Calculated properties

1. clean Co(0001), surface Co atom (bonded to 9 Co, and to Cl of the adsorbate; level with the adsorbate-free surface's top heavy atom; one of 9 alike) beside the adsorbed product of the step MoCl3* → MoCl2* + Cl* (earlier: MoCl5 dissociates at its bond to Cl, then the fragment gives Cl to the face), coverage 1.19 per nm²: r2SCAN on r2SCAN+rVV10 geometries (remark: the product may have lower forms) ground-state Bader charge of Co 0.16 e, Bader charge of Co with the core hole (hole charge included) 0.02 e, ground-state spin moment on the cobalt atom 1.89 Bohr magnetons, spin magnetic moment localised on the cobalt site with the core-level vacancy present 0.53 Bohr magnetons, range of initial-state Co 2p3/2 core-level shifts among like atoms (max − min) 0.11 eV